DFT results

r2SCAN on HSE06 geometries gives a Sr_Zr center in monoclinic zirconium(IV) oxide (space group #14) (charge -1, spin 1/2, about C1 symmetry, nucleus: Zr with 7 O at 1.98 to 2.34 Å, 2.11 Å from the atom with the most spin) (remark: this charge is never the stable one) a ⁹¹Zr quadrupole coupling constant CQ of -42.1 MHz and a N↑ − N↓ in the atom's Voronoi cell of -0.013 electrons.
HSE06 gives a Cr_Hf center in ordered Hf0.5Zr0.5O2 (space group #7) (polar orthorhombic phase, Hf and Zr in alternate (001) planes, charge 0, spin 1, about C1 symmetry, nucleus: Zr with 7 O at 2.04 to 2.33 Å, 3.34 Å from the atom with the most spin) (remark: not checked against measurements) a ⁹¹Zr quadrupole coupling constant CQ of 22.0 MHz and a quadrupolar asymmetry parameter ηQ of 0.82.